DFT results

[r2SCAN] amorphous Ga-Zn oxide (Ga:Zn = 1:5), O atom (bonded to 1 Ga and 2 Zn; 3.75 Å from the defect) at interstitial H (charge +1; as a hydroxyl; nearest metals Zn at 2.4 Å, Zn at 2.5 Å, Zn at 2.5 Å, Zn at 2.6 Å and Zn at 2.6 Å) (remark: not checked against measurements; a learned potential made the glass; without the cell's charged background, about 0.2 eV higher per unit of positive charge; with the core hole its sign may differ): initial-state O 1s binding-energy shift (relative to its element's mean in the defect-free film) = -0.53 eV, initial-state O 1s binding-energy shift (relative to the same atom without the defect) = 0.04 eV
[r2SCAN] amorphous InGaO_x (In/Ga = 1/5), O atom (bonded to 1 In and 2 Ga; 3.28 Å from the defect) at an O vacancy (charge +2; the missing O was bonded to 3 Ga; nearest metals Ga at 1.4 Å, Ga at 2.2 Å, Ga at 2.4 Å, Ga at 3.4 Å and Ga at 3.5 Å) (remark: not checked against measurements; a learned potential made the glass; the structure isn't a minimum in HSE06; includes a lasting rearrangement of the glass; without the cell's charged background, about 0.2 eV higher per unit of positive charge; with the core hole its sign may differ): initial-state O 1s binding-energy shift (relative to its element's mean in the defect-free film) = -0.08 eV, initial-state O 1s binding-energy shift (relative to the same atom without the defect) = -0.11 eV
[r2SCAN] amorphous In-Ga oxide (In:Ga = 2:1), O atom (bonded to 3 In and 1 Ga; 3.16 Å from the defect) at an O vacancy (charge +2; the missing O was bonded to 2 In and 2 Ga; nearest metals In at 1.8 Å, Ga at 2.1 Å, In at 2.2 Å, Ga at 2.6 Å and Ga at 3.4 Å) (remark: not checked against measurements; a learned potential made the glass; includes a lasting rearrangement of the glass; without the cell's charged background, about 0.2 eV higher per unit of positive charge; with the core hole its sign may differ): initial-state O 1s binding-energy shift (relative to its element's mean in the defect-free film) = 0.04 eV, initial-state O 1s binding-energy shift (relative to the same atom without the defect) = -0.14 eV
[r2SCAN] amorphous oxide with a metal composition of In:Ga:Zn = 2:1:3, O atom (bonded to 1 In, 1 Ga and 2 Zn; 3.53 Å from the defect) at an O vacancy (charge +2; the missing O was bonded to 2 Ga and 1 Zn; nearest metals Ga at 1.4 Å, Zn at 2.2 Å, Ga at 2.5 Å, Zn at 2.7 Å and Zn at 2.8 Å) (remark: not checked against measurements; a learned potential made the glass; includes a lasting rearrangement of the glass; without the cell's charged background, about 0.2 eV higher per unit of positive charge; with the core hole its sign may differ): initial-state O 1s binding-energy shift (relative to its element's mean in the defect-free film) = 0.30 eV, initial-state O 1s binding-energy shift (relative to the same atom without the defect) = 0.39 eV
[r2SCAN] amorphous InGaO_x (In/Ga = 1/2), O atom (bonded to 2 In and 1 Ga; 3.50 Å from the defect) at an O vacancy holding one H (charge -1; as H on metal; the missing O was bonded to 2 In and 1 Ga; nearest metals In at 1.6 Å, Ga at 1.8 Å, In at 2.5 Å, Ga at 3.1 Å and Ga at 3.3 Å) (remark: not checked against measurements; a learned potential made the glass; metals trap two of the electrons, and in HSE06 such forms are almost never as stable as charge +1; without the cell's charged background, about 0.2 eV higher per unit of positive charge; with the core hole its sign may differ): initial-state O 1s binding-energy shift (relative to its element's mean in the defect-free film) = -0.09 eV, initial-state O 1s binding-energy shift (relative to the same atom without the defect) = -0.01 eV
[r2SCAN] amorphous-phase InGaZnO4, O atom (bonded to 2 Ga and 1 Zn; 3.18 Å from the defect) at an O vacancy with one H 4.0 Å away (charge -1; as H on metal; the missing O was bonded to 1 In, 1 Ga and 1 Zn; the metals nearest to the vacant site are Ga at 1.4 Å, In at 1.7 Å, Zn at 2.2 Å, Zn at 3.3 Å and In at 3.5 Å) (remark: not checked against measurements; a learned potential made the glass; metals trap two of the electrons, and in HSE06 such forms are almost never as stable as charge +1; without the cell's charged background, about 0.2 eV higher per unit of positive charge; with the core hole its sign may differ): initial-state O 1s binding-energy shift (relative to its element's mean in the defect-free film) = -0.78 eV, initial-state O 1s binding-energy shift (relative to the same atom without the defect) = 0.02 eV
[r2SCAN] amorphous oxide with a metal composition of In:Ga:Zn = 1:4:1, O atom (bonded to 3 Ga; 2.29 Å from the defect) at interstitial H (charge +1; as a hydroxyl; nearest metals Ga at 2.4 Å, Ga at 2.4 Å, Ga at 2.8 Å, Zn at 2.9 Å and Ga at 3.0 Å) (remark: not checked against measurements; a learned potential made the glass; without the cell's charged background, about 0.2 eV higher per unit of positive charge; with the core hole its sign may differ): initial-state O 1s binding-energy shift (relative to its element's mean in the defect-free film) = -0.28 eV, initial-state O 1s binding-energy shift (relative to the same atom without the defect) = 0.07 eV
[r2SCAN] amorphous oxide with a metal composition of In:Ga:Zn = 2:3:1, O atom (bonded to 3 Ga; 3.43 Å from the defect) at an O vacancy holding two H (charge +2; as one H on metal and a hydroxyl; the missing O was bonded to 2 In and 2 Ga; nearest metals Ga at 1.9 Å, Ga at 2.4 Å, In at 2.5 Å, In at 3.0 Å and In at 3.4 Å) (remark: not checked against measurements; a learned potential made the glass; without the cell's charged background, about 0.2 eV higher per unit of positive charge; with the core hole its sign may differ): initial-state O 1s binding-energy shift (relative to its element's mean in the defect-free film) = 0.20 eV, initial-state O 1s binding-energy shift (relative to the same atom without the defect) = 0.31 eV
[r2SCAN] amorphous oxide with a metal composition of In:Ga:Zn = 1:3:6, O atom (bonded to 1 In and 3 Zn; 3.61 Å from the defect) at an O vacancy holding one H (charge -1; as H on metal; the missing O was bonded to 1 Ga and 3 Zn; nearest metals Ga at 1.8 Å, Zn at 2.0 Å, Zn at 2.0 Å, Zn at 2.6 Å and In at 3.3 Å) (remark: not checked against measurements; a learned potential made the glass; it may ionize in a larger cell; metals trap two of the electrons, and in HSE06 such forms are almost never as stable as charge +1; without the cell's charged background, about 0.2 eV higher per unit of positive charge; with the core hole its sign may differ): initial-state O 1s binding-energy shift (relative to its element's mean in the defect-free film) = -0.32 eV, initial-state O 1s binding-energy shift (relative to the same atom without the defect) = -0.07 eV
[r2SCAN] amorphous GaZnO_x (Ga/Zn = 1/1), O atom (bonded to 2 Ga and 1 Zn; 3.27 Å from the defect) at an O vacancy (charge +2; the missing O was bonded to 2 Ga and 1 Zn; nearest metals Zn at 1.8 Å, Ga at 2.0 Å, Ga at 2.4 Å, Ga at 3.0 Å and Zn at 3.2 Å) (remark: not checked against measurements; a learned potential made the glass; without the cell's charged background, about 0.2 eV higher per unit of positive charge; with the core hole its sign may differ): initial-state O 1s binding-energy shift (relative to its element's mean in the defect-free film) = 0.60 eV, initial-state O 1s binding-energy shift (relative to the same atom without the defect) = 0.22 eV
[r2SCAN] amorphous InZnO_x (In/Zn = 1/5), O atom (bonded to 4 Zn; 3.88 Å from the defect) at two interstitial H from a split H2 (charge 0; as one H on metal and a hydroxyl; the metals nearest to either H are Zn at 1.6 Å, Zn at 2.4 Å, Zn at 2.5 Å, In at 2.6 Å and In at 2.7 Å) (remark: not checked against measurements; a learned potential made the glass; includes a lasting rearrangement of the glass; with the core hole its sign may differ): initial-state O 1s binding-energy shift (relative to its element's mean in the defect-free film) = 0.05 eV, initial-state O 1s binding-energy shift (relative to the same atom without the defect) = 0.23 eV
[r2SCAN] amorphous InZnO_x (In/Zn = 1/2), O atom (bonded to 1 In and 3 Zn; 3.06 Å from the defect) at an O vacancy holding one H (charge +1; as H on metal; the missing O was bonded to 3 In and 2 Zn; nearest metals Zn at 1.9 Å, In at 2.1 Å, In at 2.5 Å, In at 2.7 Å and Zn at 2.7 Å) (remark: not checked against measurements; a learned potential made the glass; without the cell's charged background, about 0.2 eV higher per unit of positive charge; with the core hole its sign may differ): initial-state O 1s binding-energy shift (relative to its element's mean in the defect-free film) = 0.60 eV, initial-state O 1s binding-energy shift (relative to the same atom without the defect) = 0.14 eV
[r2SCAN] amorphous In-Ga-Zn oxide (In:Ga:Zn = 3:2:1), O atom (bonded to 3 In and 1 Zn; 2.29 Å from the defect) at interstitial H (charge +1; as a hydroxyl; nearest metals Zn at 2.3 Å, Ga at 2.4 Å, In at 2.6 Å, Ga at 3.0 Å and In at 3.0 Å) (remark: not checked against measurements; a learned potential made the glass; without the cell's charged background, about 0.2 eV higher per unit of positive charge; with the core hole its sign may differ): initial-state O 1s binding-energy shift (relative to its element's mean in the defect-free film) = -0.17 eV, initial-state O 1s binding-energy shift (relative to the same atom without the defect) = 0.01 eV
[r2SCAN] amorphous InGaO_x (In/Ga = 1/1), O atom (bonded to 1 In and 2 Ga; 2.87 Å from the defect) at an O vacancy holding one H (charge -1; as H on metal; the missing O was bonded to 2 In and 1 Ga; nearest metals Ga at 1.9 Å, In at 2.3 Å, In at 2.5 Å, In at 3.6 Å and Ga at 3.7 Å) (remark: not checked against measurements; a learned potential made the glass; it may ionize in a larger cell; metals trap two of the electrons, and in HSE06 such forms are almost never as stable as charge +1; without the cell's charged background, about 0.2 eV higher per unit of positive charge; with the core hole its sign may differ): initial-state O 1s binding-energy shift (relative to its element's mean in the defect-free film) = 0.04 eV, initial-state O 1s binding-energy shift (relative to the same atom without the defect) = 0.01 eV
[r2SCAN] amorphous GaZnO_x (Ga/Zn = 1/2), O atom (bonded to 1 Ga and 3 Zn; to 1 Ga and 2 Zn without the defect; 3.74 Å from the defect) at interstitial H (charge +1; as a hydroxyl; nearest metals Ga at 2.4 Å, Zn at 2.5 Å, Zn at 2.6 Å, Zn at 2.8 Å and Ga at 2.9 Å) (remark: not checked against measurements; a learned potential made the glass; includes a lasting rearrangement of the glass; without the cell's charged background, about 0.2 eV higher per unit of positive charge; with the core hole its sign may differ): initial-state O 1s binding-energy shift (relative to its element's mean in the defect-free film) = 0.44 eV, initial-state O 1s binding-energy shift (relative to the same atom without the defect) = 0.52 eV
[r2SCAN] amorphous oxide with a metal composition of In:Ga:Zn = 1:1:2, O atom (bonded to 1 In and 2 Zn; to 2 In and 2 Zn without the defect; 3.66 Å from the defect) at an O vacancy (charge +2; the missing O was bonded to 2 In and 2 Zn; nearest metals Zn at 2.3 Å, In at 2.3 Å, In at 2.4 Å, Zn at 2.9 Å and Zn at 3.2 Å) (remark: not checked against measurements; a learned potential made the glass; includes a lasting rearrangement of the glass; without the cell's charged background, about 0.2 eV higher per unit of positive charge; with the core hole its sign may differ): initial-state O 1s binding-energy shift (relative to its element's mean in the defect-free film) = -0.21 eV, initial-state O 1s binding-energy shift (relative to the same atom without the defect) = -0.24 eV
[r2SCAN] amorphous InZnO_x (In/Zn = 5/1), O atom (bonded to 3 In and 1 Zn; 3.02 Å from the defect) at an O vacancy holding one H (charge -1; as H on metal; the missing O was bonded to 3 In; nearest metals In at 1.8 Å, In at 2.1 Å, In at 2.4 Å, In at 3.4 Å and In at 3.6 Å) (remark: not checked against measurements; a learned potential made the glass; it may ionize in a larger cell; metals trap two of the electrons, and in HSE06 such forms are almost never as stable as charge +1; without the cell's charged background, about 0.2 eV higher per unit of positive charge; with the core hole its sign may differ): initial-state O 1s binding-energy shift (relative to its element's mean in the defect-free film) = 0.08 eV, initial-state O 1s binding-energy shift (relative to the same atom without the defect) = 0.07 eV
[r2SCAN] amorphous InGaO_x (In/Ga = 3/1), O atom (bonded to 4 In; 2.80 Å from the defect) at an O vacancy holding two H (charge 0; as two H on metals; the missing O was bonded to 4 In; nearest metals In at 2.2 Å, In at 2.2 Å, In at 2.2 Å, In at 2.4 Å and In at 3.7 Å) (remark: not checked against measurements; a learned potential made the glass; with the core hole its sign may differ): initial-state O 1s binding-energy shift (relative to its element's mean in the defect-free film) = 0.42 eV, initial-state O 1s binding-energy shift (relative to the same atom without the defect) = 0.13 eV
[r2SCAN] amorphous oxide with a metal composition of In:Ga:Zn = 2:1:2, O vacancy holding two H (charge +2) (remark: not checked against measurements; a learned potential made the glass; without the cell's charged background, about 0.2 eV higher per unit of positive charge; with the core hole its sign may differ; some sites aren't minima in HSE06; some sites include a lasting rearrangement of the glass): initial-state O 1s binding-energy shift (averaged over the O other than a hydroxyl's within 4 Å of the defect, relative to the same atoms without it, mean over 7 sites) = 0.12 eV, initial-state O 1s binding-energy shift (averaged over the O other than a hydroxyl's within 4 Å of the defect, relative to the same atoms without it, lowest of 7 sites) = 0.01 eV, initial-state O 1s binding-energy shift (averaged over the O other than a hydroxyl's within 4 Å of the defect, relative to the same atoms without it, highest of 7 sites) = 0.21 eV